First-principles data

bond scission of adsorbed CH2CCC that gives CHCCC* and H* on ruthenium (0001) / r2SCAN+rVV10//rev-vdW-DF2 (remark: the same calculation in rev-vdW-DF2 missed its lab check) / activation energy from the adsorbed reactant 0.59 eV
interstitial H in amorphous In-Ga-Zn oxide (In:Ga:Zn = 2:3:1), 174-atom sample no. 8 / HISS (remark: a learned potential made the glass; not checked against measurements) / +1/-1 charge-state transition level measured downward from the CBM (each charge at its preferred site, non-hydride configurations excluded at -1) -0.44 eV / E_CBM − ε(+1/-1), each charge state in its own ground-state site -0.15 eV
H atom adsorbed on Rh(111) at a CH3 precoverage of 7.9 nm⁻², slab area 1.01 × 10⁻¹⁴ cm² per cell / rev-vdW-DF2 (remark: the search may have missed a lower arrangement of the layer) / net QTAIM charge on the adsorbate -0.14 e / ΔΦ (after minus before adsorption) 0.03 eV / highest harmonic vibrational frequency of the adsorbate 1195 cm^-1
methylated a-SiO2 (SiOCH model) with 2.8 Si-CH3 and 1.4 OH per nm², full inhibitor layer of dichlorodimethylsilane (bound by SiMe2Cl2 + H* → SiC2H6Cl* + HCl), surface cell area 1.45 nm², 0.7 molecules nm⁻² / r2SCAN+rVV10 (remark: another form might fill its gaps; one patch of a glass that a learned potential made; the slab may have a lower form; this layer may not form) / mean surface-adsorbate Si-O bond length 1.63 Å / average total Bader charge of the largest chemisorbed fragment of a molecule 0.86 e / shift in the slab cell's dipole moment on inhibitor coverage, relative to the uninhibited surface (positive end towards vacuum counted as positive) 0.03 e Å
non-resonant production of the Nb⁺/Cl⁻ ion pair by electron impact on gaseous NbCl / ωB97M-V//ωB97X-D3(BJ) (remark: not checked against measurements; an atom's spin-orbit lowering may be too small) / minimum energy thermochemically required for the reaction at 0 K 7.53 eV
O-covered Mo(110) (0.50 ML, threefold sites, 2×1), O atom (bonded to H and C; donating an H bond to O) of intact adsorbed HCOOH, adsorbed at an areal density of 0.89/nm² / PBEsol ΔSCF on r2SCAN+rVV10 geometries (remark: at best metastable, as a reacted form is lower) / binding energy of the O 1s photoemission line (zero at the Fermi level, calibrated using one measured line) 533.22 eV
bare copper(111), reaction Hf(NEtMe)4 → Hf(NEtMe)3* + NEtMe* (Hf(NEtMe)4 = tetrakis(ethylmethylamido)hafnium) at a full inhibitor layer of ethanol (bound by EtOH → C2H5O* + ½ H2; 4.7 per nm²), less one molecule per cell,, 1.48 nm² of surface per supercell / rev-vdW-DF2//r2SCAN+rVV10 (remark: not checked against measurements; a product has no bond to the surface, and might desorb; includes a rearrangement of the surface; the inhibitors move aside, over an unknown barrier) / ΔE, separated reactants → adsorbed products -1.07 eV
dissociative ionization of gaseous ScH2(NH2) by electron impact to give rearranged ScH(NH2)⁺, neutral H and 2 outgoing electrons / CCSD(T)//ωB97X-D3(BJ) (remark: not checked against measurements; a ground state's spin is unsure) / minimum energy thermochemically required for the reaction at 0 K 9.74 eV
rock-salt TiN (space group Fm-3m), W on Ti's site / PBEsol (remark: not checked against measurements) / principal value of the isotropic elastic dipole tensor, P (positive = expansive) 2.2 eV
zinc-blende Ge0.5Si0.5, tin dopant on a germanium site, ordered structure, neutral charge state, defect concentration 1×10²⁰ cm⁻³ / r2SCAN + T-matrix and Boltzmann transport (remark: this method missed its lab check; the real, disordered material conducts heat much less well) / κL (300 K, defect mass perturbation only) 81.9 W/m·K / lattice thermal conductivity at 300 K with defect scattering from force-constant changes only 112 W/m·K
the second transition state in the aqueous cleavage of the Si-O bond of Si(OH)3-OSiH3 (a cluster model of SiO2) by HF with H3O⁺, 3 further explicit waters, etchant at 1 mol/L, its parts already together, associative path; at this point: H transfer / ωB97M-V/SMD//B3LYP-D4 / Si-O Wiberg bond order (bond to the leaving group) 0.45 / q_IAO(central Si) 1.92 e / leaving O atom charge (IAO) -0.93 e
amorphous indium gallium zinc oxide with an atomic ratio of In:Ga:Zn = 3:1:2, O atom (bonded to 2 In and 1 Ga; 2.76 Å from the defect) at interstitial H (charge -1; as a hydroxyl; nearest metals Ga at 2.5 Å, In at 2.8 Å, Zn at 2.8 Å, Zn at 3.2 Å and Ga at 3.3 Å) / HSE06 on r2SCAN geometries (remark: such values missed their lab check; a learned potential made the glass; it may ionize in a larger cell; metals trap two of the electrons, and in HSE06 such forms are almost never as stable as charge +1) / nuclear quadrupole coupling constant C_Q of ¹⁷O -5.50 MHz
cubic rocksalt (B1) Al0.75Sc0.25N doped with silicon on 12.5% of the cation sites, charge-balanced by vacancies on 4.17% of the cation sites, σ = 0, single SQS configuration, Al28Sc12Si6N48 / HSE06 on r2SCAN+rVV10 geometries (remark: not checked against measurements) / valence band edge relative to the wurtzite VBM, with levels aligned at the anions -0.03 eV / ΔEc relative to wurtzite (anion-aligned) -0.95 eV
tetragonal (P4mm) BaTiO3(001) sandwiched between short-circuited Ir(001) electrodes, 17 cation planes thick, ending in BaO, fcc Ir strained to fit the film, abrupt single-domain model, planes counted from the interface that the polarization points away from / r2SCAN+rVV10 (remark: not checked against measurements) / average Bader charge of the cations in cation plane 7 1.57 e / average Bader charge of the cations in cation plane 8 2.28 e / average Bader charge of the cations in cation plane 9 1.57 e / average Bader charge of the cations in cation plane 10 2.28 e / average Bader charge of the cations in cation plane 11 1.57 e / average Bader charge of the cations in cation plane 12 2.28 e
gaseous Mo(MeCp)(CO)(NO)⁺, doublet, cation of: carbonyl(methylcyclopentadienyl)(nitrosyl)molybdenum / ωB97X-D3(BJ) / carbonyl ligand Hirshfeld spin population 0.13 / Hirshfeld spin population on the nitrosyl ligand -0.32
monoclinic O2Zr (space group P21/c, #14), interstitial oxygen complexed with a silicon dopant on a zirconium site, charge 0, at a 3-fold site of O, C1 symmetry, local vibrational mode: the highest of 2, mainly a stretch of O-O / PBEsol at r2SCAN's lattice (remark: its lab check passed, but had no case like this; the structure may be metastable in r2SCAN) / harmonic wavenumber ν̃ 943 cm^-1